DFT results

BEEF-vdW run on tetragonal LaPd4Al2 [I4/mmm, tetragonal] finished: formation energy per atom = -0.83 eV atom⁻¹
PBEsol run on tetragonal Cd2ZnS2Se [I4mm, tetragonal] finished: formation energy per atom = -0.46 eV atom⁻¹
r2SCAN+D3(BJ) run on rhombohedral BaIn2O4 [R-3m, rhombohedral] finished: formation energy per atom = -2.09 eV atom⁻¹
BEEF-vdW run on trigonal BaSrMn4O8 [P-31m, trigonal] (remark: doubtful: it includes the strain energy of another functional's geometry) finished: formation energy per atom = -2.04 eV atom⁻¹
PET-OMat-S (machine-learned potential) run on monoclinic RhCuAl4 [C2/m, monoclinic] finished: formation energy per atom = -0.42 eV atom⁻¹
WC run on tetragonal AuCuBi2O2Se2 [P-4m2, tetragonal] (remark: doubtful: it includes the strain energy of another functional's geometry) finished: formation energy per atom = -0.60 eV atom⁻¹
PET-MAD-S 1.6 (machine-learned potential) run on hexagonal La2GaAl2Sn [P-6m2, hexagonal] finished: formation energy per atom = -0.68 eV atom⁻¹
MS-PBEl run on TaMn2S6 [C2/m], spins ferromagnetic (remark: doubtful: it includes the strain energy of another functional's geometry) finished: formation energy per atom = -0.70 eV atom⁻¹
MACE-MPA-0 (machine-learned potential) run on Ir3AgCu2Al2 [Pmmm] finished: formation energy per atom = -0.30 eV atom⁻¹
PBEsol run on trigonal CsLaCdCl6 [P312, trigonal] finished: formation energy per atom = -1.91 eV atom⁻¹
HSE06 run on tetragonal Pb3Hg2S4Se [I-4m2, tetragonal] finished: formation energy per atom = -0.29 eV atom⁻¹
WC run on tetragonal VMnIr2 [P4/mmm, tetragonal] (remark: doubtful: it includes the strain energy of another functional's geometry) finished: formation energy per atom = -0.41 eV atom⁻¹
MACE-MPA-0 (machine-learned potential) run on triclinic MnPd4Cu [P-1, triclinic] finished: formation energy per atom = -0.18 eV atom⁻¹
LDA run on rhombohedral ZrTa3C3Si [R3m, rhombohedral] (remark: doubtful: it includes the strain energy of another functional's geometry) finished: formation energy per atom = -0.67 eV atom⁻¹
SevenNet-l3i5 (machine-learned potential) run on tetragonal IrRu8 [I4/mmm, tetragonal] finished: formation energy per atom = 0.06 eV atom⁻¹
MACE-MPA-0+D3(BJ) (machine-learned potential) run on monoclinic LaAuTe2 [Pc, monoclinic] finished: formation energy per atom = -0.82 eV atom⁻¹
HSE06 run on monoclinic Ba2N6BrCl [Pm, monoclinic] finished: formation energy per atom = -0.91 eV atom⁻¹
PET-MAD-S 1.6 (machine-learned potential) run on tetragonal Cd4SSe2Te [I-4m2, tetragonal] finished: formation energy per atom = -0.58 eV atom⁻¹
MS-PBEl run on Zr2WS2Se4 [P3m1] (remark: doubtful: it includes the strain energy of another functional's geometry) finished: formation energy per atom = -0.94 eV atom⁻¹
HSE06 run on tetragonal La2Pd4Ga3Si [P-4m2, tetragonal] finished: formation energy per atom = -0.98 eV atom⁻¹
r2SCAN+D3(BJ) run on SbPTe3 [C2/m] finished: formation energy per atom = 0.05 eV atom⁻¹
PET-OMat-S (machine-learned potential) run on monoclinic WTaMoNi5 [Cm, monoclinic] finished: formation energy per atom = -0.04 eV atom⁻¹
PET-MAD-S 1.6 (machine-learned potential) run on cubic Y2Pt6B [Fm-3m, cubic] finished: formation energy per atom = -1.06 eV atom⁻¹
PET-MAD-S 1.6 (machine-learned potential) run on rhombohedral Ti3MoC3N [R3m, rhombohedral] finished: formation energy per atom = -1.06 eV atom⁻¹
SCAN+rVV10 run on tetragonal Sn2GeSiP4 [I-4, tetragonal] (remark: doubtful: it includes the strain energy of another functional's geometry) finished: formation energy per atom = 0.13 eV atom⁻¹
PBEsol run on Zr6CuTe2 [P-62m] finished: formation energy per atom = -0.57 eV atom⁻¹
LDA run on KAl6 [Pm-3m] finished: formation energy per atom = 0.38 eV atom⁻¹
PBEsol run on orthorhombic PdSiS [Pca21, orthorhombic] finished: formation energy per atom = -0.61 eV atom⁻¹
r2SCAN+rVV10 run on tetragonal CoMn3 [P4/nmm, tetragonal] (remark: doubtful: it includes the strain energy of another functional's geometry) finished: formation energy per atom = 0.26 eV atom⁻¹
AM05 run on rhombohedral CsNa2As [R-3m, rhombohedral] finished: formation energy per atom = -0.38 eV atom⁻¹
PBEsol+D3 run on Mg2Zn2S3Se [R3m] (remark: doubtful: it includes the strain energy of another functional's geometry) finished: formation energy per atom = -1.05 eV atom⁻¹
PET-OMAD-S (machine-learned potential) run on monoclinic MoReS4 [P21/m, monoclinic] (remark: doubtful: it includes the strain energy of another functional's geometry) finished: formation energy per atom = -0.67 eV atom⁻¹